First-principles data

formula, symmetry, case, method, remark, result
CH2CO on Al/Ru-terminated RuAl(110), -, -, optB88-vdW//rev-vdW-DF2, "the same calculation in rev-vdW-DF2 missed its lab check on binding energies; some starts fell apart, so it may be short-lived", "adsorption Gibbs free energy ΔG_ads(T, p) at T = 200 °C and p = 10 Pa, harmonic approximation -0.71 eV; adsorption Gibbs free energy ΔG_ads(T, p) at T = 300 °C and p = 10 Pa, harmonic approximation -0.44 eV; adsorption Gibbs free energy ΔG_ads(T, p) at T = 400 °C and p = 10 Pa, harmonic approximation -0.17 eV"
V_O near the HfSiO4/Si(001) interface, -, "2.7 Å into the amorphous HfSiO4 from interface 1, the upper (001) face of Si against HfSiO4, total charge +1, reaction: H in the O vacancy → the vacancy + H on a nearby anion", HISS, one path at one site in one model; the products have a lower arrangement; not checked against measurements, activation energy of the reverse reaction 0.14 eV; E_FS − E_IS 1.76 eV
"SiHMe3 adsorbed on fluorinated bixbyite In2O3(111), with 3.4 bridging F per nm²", -, "coverage 0.56 per nm², reacted: split into SiC3H9 (on O) and H (on O), 1 Si-H bond opened", RPBE-D3//r2SCAN+rVV10, "not checked against measurements; electrons probably enter the slab's conduction band, so it's sensitive to the cell and method; other products may be lower", "reactive chemisorption energy, gas-phase reference (negative = exothermic) -1.75 eV"
monoclinic IGZO, "P2/m, No. 10", "In vacancy neighboring the H interstitial, ordered-cation cell, In site, coordination number 6 (O), d_avg = 2.19 Å, M = 1 μB (q = -1), M = 0 μB (q = -2)", r2SCAN + one-dimensional multiphonon theory with HSE06 coupling, "from an extrapolated curve; near or past the s-wave limit, so it only shows fast capture; such values missed their lab check badly, and real capture can be far faster", direct MPE hole capture cross section at room temperature (initial charge -2) 1.4e-13 cm²
added boron atom in amorphous Ru50Ta50, -, "no ZPVE, mean of per-cell values", RPBE on rescaled r2SCAN geometries, not checked against measurements; one hop may have a higher saddle; an unconverged hop may be higher; a learned potential made the glass, "permeation activation energy of boron per atom, relative to α-rhombohedral B 0.61 eV; E_a,diff 1.84 eV"
"hydrogenated amorphous silicon, with 10% H (modelled as H12Si108)", -, "reaction Si-Si + HCl → Si-Cl + H-Si of one molecule with one Si-Si bond, at one 2.29 Å bond picked as typical, with the attacked Si bonded to 1 H and 3 Si, and the leaving Si to 4 Si at angles of 103°, 113° and 123° to the bond", r2SCAN+rVV10, this method missed its lab check on reaction energies; a learned potential made the glass; other bonds change too; some cells of the glass have a lower form; the attacked bond doesn't fully break, Gibbs free energy of reaction at 25 °C with each gas at 1 bar 1.17 eV; Gibbs free energy of reaction at 400 °C with each gas at 1 bar 1.72 eV; Gibbs free energy of reaction at 900 °C with each gas at 1 bar 2.42 eV
bilayer of H-MoSeTe (Te-Mo-Se from the bottom) on H-MoSeTe (Se-Mo-Te from the bottom) with its upper layer shifted 5/6 of the cell's long diagonal from AbA AcA stacking, -, "sites lettered from the bottom, anions in capitals, AbA BaB is at 1/3", r2SCAN+rVV10, not checked against measurements, stacking energy relative to AbA BaB 61.48 meV per unit cell; distance from the top atomic plane of the lower layer to the bottom atomic plane of the upper layer 4.042 Å
orthorhombic Hf0.5Zr0.5O2(100) on amorphous SiO2, -, "O atom (bonded to 1 Si at 1.73 Å, 1 Zr at 2.14 Å and 1 Hf at 2.14 Å; 5.4 Å from the defect's centre; 0.3 Å into the amorphous SiO2 from the interface) at interstitial H (charge -1; 0.4 Å into the amorphous SiO2 from the interface) in a stack", PBEsol ΔSCF on HSE06 geometries, atoms' shifts narrowly missed their lab check; one small model of the interface; the alloy is an ordered stand-in, O 1s BE shift vs. the same atom without the defect -0.18 eV; ΔE_B^initial(O 1s) vs. the same atom without the defect -0.22 eV; final-state (screening) contribution to the O 1s binding energy shift relative to the same atom in the defect-free structure 0.04 eV
T-phase (P42/nmc) Hf0.5Zr0.5O2 (110) film with 6 layers of metal ions and vacuum on both sides, -, "3.6 x 3.6 x 5.2 Å reference cell for hkl, interleaved Hf and Zr planes, top and bottom surfaces each with 1 HF adsorbed per 26 Å² cell", PBEsol on r2SCAN+rVV10 geometries, not checked against measurements; the bare film is only metastable; it may have no barrier to the lower form; only metastable, adsorption energy per HF relative to the bare film (negative if favorable) -2.270 eV
interstitial H near the SiO2/(001) Si interface stretched biaxially by 1.5%, -, "amorphous SiO2 layer, 5.5 Å away from interface 1, bonded to 1 oxygen when the charge is +1 and to 1 silicon when it is -1", r2SCAN, one site in one model; one charge is only metastable; its depth differs with its charge; the same calculation in HSE06 missed its lab check, "E(0/-1) − E_V, with E_V of Si -0.16 eV"
tetragonal rutile tin dioxide, -, "Mo substitutional on Sn, charge 0, spin 1, about C2h symmetry, nucleus: Sn with 6 O at 2.05 to 2.07 Å, 3.72 Å from the atom with the most spin, mean of 2 alike", r2SCAN on HSE06 geometries, -, Voronoi spin population of the atom 0.004 electrons
the reaction Co(CH2CHCH2)(CO)3* → Co(CO)3* + CH2CHCH2* on Si-terminated CoSi2(111) precovered with 8.1 Cl per nm², -, 1.49 nm² cell, harmonic transition-state theory on rev-vdW-DF2, "this method missed its lab check on clean surfaces' barriers; the surface itself rearranges; a lower path may have been missed; may be too fast, as any rise to the separated fragments isn't counted", "log10 of the forward rate constant in s⁻¹ at 200 °C -10.7; log10 of the forward rate constant in s⁻¹ at 300 °C -6.5; log10 of the forward rate constant in s⁻¹ at 400 °C -3.6; log10(s_r) at 300 °C, with s_r the reactive sticking coefficient without blocking by the layer -20.4"
amorphous In-Zn-O with In:Zn = 1:5, -, "O atom (bonded to 2 In and 2 Zn; 3.71 Å from the defect) at an O vacancy (charge 0; the missing O was bonded to 2 In and 2 Zn; nearest metals Zn at 1.7 Å, In at 1.9 Å, In at 2.3 Å, Zn at 2.3 Å and Zn at 2.9 Å)", r2SCAN, not checked against measurements; a learned potential made the glass; it may ionize in a larger cell; with the core hole its sign may differ, "O 1s binding energy shift without final-state effects, relative to the O average in the defect-free film -0.23 eV; O 1s binding energy shift without final-state effects, relative to the same atom in the absence of the defect 0.10 eV"
"β-Si3N4(0001) (6.0 NH2/nm², 6.0 NH/nm²)", -, "Si atom (in I3Si; bonded to 3 I, and to N of the surface) of the adsorbed product of the step N-H* + SiI4 → N-SiI3* + HI, surface concentration Γ = 0.67 nm⁻²", PBEsol ΔSCF on r2SCAN+rVV10 geometries, not checked against measurements; the product may have lower forms, ΔE_B(Si 2p3/2) relative to Si bound to 4 I in SiI4(g) -2.20 eV
outward hopping of atomic S at the Nb(110) facet, -, "initial state: most stable subsurface site down to 2.15 Å, final state: most stable surface site, 1.6 S atoms nm⁻²", BEEF-vdW on rescaled rev-vdW-DF2 geometries, not checked against measurements; a host atom moved far off its site, overall barrier height excluding zero-point energy 0.23 eV
Mo_i in amorphous Al3O3N, -, "for q = 0, averaged over cells with only the lowest-energy site of each counted", r2SCAN, this method missed its lab check; a learned potential made the glass, separation of the molybdenum atom from its closest neighbor 2.17 Å